DFT results

amorphous InGaZnO₄ quenched at 3 K/ps, O atom (bonded to 3 In and 1 Ga; 3.63 Å from the defect) at interstitial H (charge -1; as H on metal; nearest metals Zn at 1.6 Å, Ga at 1.7 Å, Zn at 3.0 Å, Ga at 3.2 Å and In at 3.3 Å) by HSE06 on r2SCAN geometries (remark: such values missed their lab check; a learned potential made the glass; usually not the lowest form at this charge) -> ¹⁷O quadrupole coupling constant (C_Q) 3.76 MHz
a-In–Ga–Zn–O with cation ratio In:Ga:Zn = 3:2:1, O atom (bonded to 1 In and 3 Ga; to 1 In and 2 Ga without the defect; 3.87 Å from the defect) at interstitial H (charge -1; as H on metal; nearest metals In at 1.8 Å, Ga at 2.0 Å, Zn at 2.0 Å, Ga at 2.8 Å and Ga at 3.1 Å) by r²SCAN (remark: such values missed their lab check; a learned potential made the glass; usually not the lowest form at this charge) -> ¹⁷O quadrupole coupling constant (C_Q) -3.52 MHz, EFG tensor asymmetry 0.85
amorphous ternary oxide containing indium and gallium in a mole ratio of 1 to 2, O atom (bonded to 1 In and 3 Ga at 1.86 to 2.23 Å), sample 8, generated by quenching, no defect introduced by HSE06 on r2SCAN geometries (remark: such values missed their lab check; a learned potential made the glass) -> ¹⁷O quadrupole coupling constant (C_Q) 2.51 MHz
amorphous Ga-Zn oxide (Ga:Zn = 1:1), O atom (bonded to 1 Ga and 2 Zn; 3.24 Å from the defect) at interstitial H (charge +1; as a hydroxyl; nearest metals Ga at 2.4 Å, Zn at 2.4 Å, Ga at 3.0 Å, Zn at 3.1 Å and Zn at 3.5 Å) by r²SCAN (remark: such values missed their lab check; a learned potential made the glass; the sign means little, as η is near 1) -> ¹⁷O quadrupole coupling constant (C_Q) -4.11 MHz, EFG tensor asymmetry 0.93
a-In–Ga–Zn–O with cation ratio In:Ga:Zn = 2:3:1, O atom (bonded to 2 In and 1 Ga; 1.71 Å from the defect) at an O vacancy (charge +2; the missing O was bonded to 2 In and 2 Ga; nearest metals Ga at 2.1 Å, In at 2.3 Å, Ga at 2.4 Å, In at 2.7 Å and Ga at 3.3 Å) by LAK on r2SCAN geometries (remark: such values missed their lab check; a learned potential made the glass) -> ¹⁷O quadrupole coupling constant (C_Q) 3.87 MHz
amorphous ternary oxide containing gallium and zinc in a mole ratio of 5 to 1, O atom (bonded to 2 Ga and 1 Zn; to 3 Ga without the defect; 3.48 Å from the defect) at an O vacancy (charge 0; the missing O was bonded to 3 Ga and 1 Zn; nearest metals Ga at 1.4 Å, Ga at 1.8 Å, Zn at 2.6 Å, Ga at 2.8 Å and Ga at 3.5 Å) by HSE06 on r2SCAN geometries (remark: such values missed their lab check; a learned potential made the glass; includes a lasting rearrangement of the glass) -> ¹⁷O quadrupole coupling constant (C_Q) 5.19 MHz
amorphous Ga2O3, O atom (bonded to 3 Ga; 3.29 Å from the defect) at interstitial H (charge -1; as H on metal; nearest metals Ga at 1.6 Å, Ga at 1.8 Å, Ga at 3.3 Å, Ga at 3.3 Å and Ga at 3.4 Å) by HSE06 on r2SCAN geometries (remark: such values missed their lab check; a learned potential made the glass; usually not the lowest form at this charge) -> ¹⁷O quadrupole coupling constant (C_Q) 4.47 MHz
amorphous ternary oxide containing indium and gallium in a mole ratio of 2 to 1, O atom (bonded to 2 In and 2 Ga; 3.50 Å from the defect) at an O vacancy (charge +2; the missing O was bonded to 2 In and 2 Ga; nearest metals In at 1.8 Å, Ga at 2.1 Å, In at 2.2 Å, Ga at 2.6 Å and Ga at 3.4 Å) by r²SCAN (remark: such values missed their lab check; a learned potential made the glass; includes a lasting rearrangement of the glass) -> ¹⁷O quadrupole coupling constant (C_Q) -3.07 MHz, EFG tensor asymmetry 0.38
a-In–Ga–Zn–O with cation ratio In:Ga:Zn = 1:3:6, O atom (bonded to 1 In, 1 Ga and 2 Zn at 1.83 to 2.53 Å), sample 5, generated by quenching, no defect introduced by HSE06 on r2SCAN geometries (remark: such values missed their lab check; a learned potential made the glass) -> ¹⁷O quadrupole coupling constant (C_Q) 5.06 MHz
amorphous In-Ga-Zn oxide (In:Ga:Zn = 1:4:1), O atom (bonded to 2 Ga and 1 Zn; 3.70 Å from the defect) at an O vacancy holding one H (charge +1; as H on metal; the missing O was bonded to 2 Ga and 1 Zn; nearest metals Ga at 1.9 Å, Ga at 1.9 Å, Zn at 2.3 Å, Zn at 3.6 Å and Zn at 3.7 Å) by r²SCAN (remark: such values missed their lab check; a learned potential made the glass) -> ¹⁷O quadrupole coupling constant (C_Q) 5.61 MHz, EFG tensor asymmetry 0.38
amorphous ternary oxide containing indium and zinc in a mole ratio of 1 to 3, O atom (bonded to 2 In and 2 Zn; 2.86 Å from the defect) at an O vacancy holding one H (charge -1; as H on metal; the missing O was bonded to 2 In and 2 Zn; nearest metals Zn at 1.9 Å, In at 1.9 Å, Zn at 2.1 Å, In at 2.4 Å and Zn at 2.7 Å) by HSE06 on r2SCAN geometries (remark: such values missed their lab check; a learned potential made the glass; it may ionize in a larger cell; metals trap two of the electrons, and in HSE06 such forms are almost never as stable as charge +1) -> ¹⁷O quadrupole coupling constant (C_Q) 2.15 MHz
amorphous In-Ga-Zn oxide (In:Ga:Zn = 5:1:6), O atom (bonded to 1 In, 1 Ga and 1 Zn; to 1 In, 1 Ga and 2 Zn without the defect; 2.72 Å from the defect) at an O vacancy holding two H (charge 0; as two H on metals; the missing O was bonded to 4 Zn; nearest metals Zn at 1.9 Å, Zn at 1.9 Å, Zn at 1.9 Å, Zn at 2.2 Å and Ga at 3.5 Å) by LAK on r2SCAN geometries (remark: such values missed their lab check; a learned potential made the glass) -> ¹⁷O quadrupole coupling constant (C_Q) 4.48 MHz
amorphous ternary oxide containing indium and zinc in a mole ratio of 5 to 1, O atom (bonded to 3 In and 1 Zn; 3.88 Å from the defect) at an O vacancy with one H 4.1 Å away (charge +1; as H on metal; the missing O was bonded to 4 In; the metals nearest to the vacant site are In at 2.2 Å, In at 2.3 Å, In at 2.5 Å, In at 2.7 Å and Zn at 2.9 Å) by LAK on r2SCAN geometries (remark: such values missed their lab check; a learned potential made the glass; the sign means little, as η is near 1) -> ¹⁷O quadrupole coupling constant (C_Q) 2.33 MHz
amorphous ternary oxide containing indium and zinc in a mole ratio of 2 to 1, O atom (bonded to 3 In and 1 Zn; 3.29 Å from the defect) at an O vacancy holding one H (charge +1; as H on metal; the missing O was bonded to 4 In and 1 Zn; nearest metals Zn at 2.1 Å, In at 2.3 Å, In at 2.3 Å, In at 2.5 Å and In at 2.7 Å) by HSE06 on r2SCAN geometries (remark: such values missed their lab check; a learned potential made the glass) -> ¹⁷O quadrupole coupling constant (C_Q) 5.22 MHz
amorphous In-Ga-Zn oxide (In:Ga:Zn = 1:2:1), O atom (bonded to 1 In and 2 Ga; 3.95 Å from the defect) at an O vacancy with two H 2.2 and 4.7 Å away (charge +2; as one H on metal and a hydroxyl; the missing O was bonded to 2 In, 1 Ga and 1 Zn; the metals nearest to the vacant site are Zn at 2.0 Å, Ga at 2.1 Å, In at 2.5 Å, In at 2.9 Å and Ga at 3.2 Å) by r²SCAN (remark: such values missed their lab check; a learned potential made the glass) -> ¹⁷O quadrupole coupling constant (C_Q) 4.84 MHz, EFG tensor asymmetry 0.40
a-In–Ga–Zn–O with cation ratio In:Ga:Zn = 5:1:3, O atom (bonded to 2 In and 2 Zn; 2.99 Å from the defect) at an O vacancy (charge +2; the missing O was bonded to 3 In and 1 Zn; nearest metals Zn at 2.2 Å, In at 2.4 Å, In at 2.5 Å, In at 2.6 Å and In at 3.0 Å) by r²SCAN (remark: such values missed their lab check; a learned potential made the glass) -> ¹⁷O quadrupole coupling constant (C_Q) -1.61 MHz, EFG tensor asymmetry 0.87